Calculated properties

Calculations on Cu2MgSiSe2Te2 (Fmm2) with HSE06 (remark: without LO-TO splitting) yield a highest phonon wavenumber at q = 0 (without LO–TO splitting) of 394 1/cm.

With SevenNet-l3i5 (machine-learned potential), we obtain for the barium lanthanum zinc silicide BaLaZn2Si2 (P-3m1) (under biaxial strain of -1% in the (0001) plane) (remark: without LO-TO splitting) a highest phonon wavenumber at q = 0 (without LO–TO splitting) of 262 1/cm.

Calculations on Tl3Ga3S3Te2Se (P31m) with rVV10 (remark: without LO-TO splitting) yield a highest phonon wavenumber at q = 0 (without LO–TO splitting) of 223 1/cm.

Calculations on GaB2Sb3 (P3m1) with PBEsol (remark: without LO-TO splitting) yield a highest phonon wavenumber at q = 0 (without LO–TO splitting) of 571 1/cm.

With PBEsol, we obtain for SrCaCdAsSb (Cmc21) (remark: without LO-TO splitting) a highest phonon wavenumber at q = 0 (without LO–TO splitting) of 218 1/cm.

With r2SCAN, we obtain for the calcium magnesium arsenide CaMg5As4 (P-3m1) (under biaxial strain of -3% in the (10-10) plane) (remark: without LO-TO splitting) a highest phonon wavenumber at q = 0 (without LO–TO splitting) of 304 1/cm.

With PBEsol, we obtain for Ba4Ta2O9 (P63/m) (remark: without LO-TO splitting) a highest phonon wavenumber at q = 0 (without LO–TO splitting) of 789 1/cm.

With PBEsol, we obtain for Al2PAs (I-42d) (remark: without LO-TO splitting) a highest phonon wavenumber at q = 0 (without LO–TO splitting) of 424 1/cm.